Computed values

* Ga3B3As4Sb2 in P3m1: DFT (LDA) (remark: doubtful: it includes the strain energy of another functional's geometry) heat of formation 0.15 eV/atom
* PbGe<sub>2</sub>Si<sub>5</sub> in #25: DFT-HSE06 (remark: doubtful: it includes the strain energy of another functional's geometry) heat of formation 0.17 eV/atom
* Au3Ge in Pmmn: rMS-RPBEl heat of formation 0.02 eV/atom
* NaLiGeTeO<sub>6</sub> in #146: SevenNet-l3i5 (machine-learned potential) heat of formation -1.57 eV/atom
* CaS2C2O6H6 in R-3: SOGGA (remark: doubtful: it includes the strain energy of another functional's geometry) heat of formation -1.13 eV/atom
* RhAu<sub>5</sub> in #12: DFT-r2SCAN heat of formation 0.08 eV/atom
* Ta<sub>3</sub>Mo<sub>4</sub> in #160: r2SCAN-L (remark: doubtful: it includes the strain energy of another functional's geometry) heat of formation -0.13 eV/atom
* Ag<sub>6</sub>Si<sub>2</sub>O<sub>7</sub> (silver pyrosilicate) in #13: optB88-vdW (remark: doubtful: it includes the strain energy of another functional's geometry) heat of formation -1.25 eV/atom
* Sc<sub>4</sub>GeTe<sub>3</sub> in #221: DFT-r2SCAN heat of formation -1.20 eV/atom
* Pb<sub>4</sub>SnS<sub>2</sub>Se<sub>3</sub> in #160: DFT-PBEsol heat of formation -0.52 eV/atom
* Hg<sub>4</sub>STe<sub>3</sub> in #156: DFT-PBEsol heat of formation -0.10 eV/atom
* Hf<sub>4</sub>SnS<sub>10</sub> in #12: rev-vdW-DF2 heat of formation -1.46 eV/atom
* La<sub>5</sub>SeP<sub>4</sub> in #166: r2SCAN+rVV10 heat of formation -1.96 eV/atom
* SrCaSiO<sub>4</sub> (calcium strontium orthosilicate) in #63: MACE-MPA-0 (machine-learned potential) heat of formation -2.97 eV/atom
* In8Bi2AsP3 in Pm: vdW-DF2 heat of formation 0.00 eV/atom
* Sr<sub>2</sub>MgI<sub>6</sub> in #12: rev-vdW-DF2 heat of formation -1.79 eV/atom